First-principles data

amorphous SiO$_{2}$ with 4.1 OH/nm², (cyclopentadienyl)tris(dimethylamido)hafnium adsorbed on a full inhibitor layer of 2,2,6,6-tetramethyl-3,5-heptanedione (enol) (bound by Hthd + OH* → C11H19O2* + H2O; 1.4 per nm²), 1.45 nm² cell
functional: optB88-vdW//r²SCAN+rVV10
remark: not checked against measurements; one patch of a glass that a learned potential made; the reference layer relaxed to a lower form; the slab has a lower form
adsorption energy for molecular (undissociated) adsorption, negative if favourable: -1.21 eV